First-principles data

Crystal, Space group, Functional, ΔH_mix relative to Sr3CoC3N3 (P63/m) and Sr3CoC3P3 (P63/m) [meV/atom]
CoSr3C3P2N, No. 6, HSE06, 7.857